Calculated properties

NiPtFe<sub>6</sub> (P4/mmm), uniaxially strained by +1.5% along [110], zero transverse strain
functional: SCAN
calculated VBM–CBM gap: 0.0 eV